Simulation summary

formula & symmetry & system & method & remark & calculated electronic band gap [eV] \\
\hline
C28H15N5 & P-1 & at 2 GPa & HSE06+D3(BJ) & doubtful: the cell isn't fully relaxed & 0.39 \\
In3Ga2SbAs4 & Cm, no. 8 & - & B1WC & - & 0.16 \\